Calculated properties

When e + TaCl3I → Cl + TaCl2I+ + 2e (dissociative ionization, gas phase) is calculated with r2SCAN-D4//ωB97X-D3(BJ) (remark: not checked against measurements), the thermodynamic energy threshold E_thr at 0 K is 11.76 eV. We ran CCSD(T)//ωB97X-D3(BJ) on the gas-phase dissociative electron attachment e⁻ + SiF2(NEt2) → SiF2 + NEt2⁻ (remark: not checked against measurements) and found that its thermodynamic energy threshold E_thr at 0 K is 1.29 eV. When the gas-phase dissociative ionization e⁻ + GeCl3(NHMe) → GeCl3⁺ + NHMe + 2 e⁻ is calculated with B2GP-PLYP-D3(BJ)//ωB97X-D3(BJ) (remark: not checked against measurements), the thermodynamic energy threshold E_thr at 0 K is 11.82 eV. When gas-phase negative ion formation via e⁻ + SiClI3 → SiI3⁻ + Cl is calculated with ωB97M-V//ωB97X-D3(BJ) (remark: not checked against measurements), the thermodynamic energy threshold E_thr at 0 K is 1.01 eV.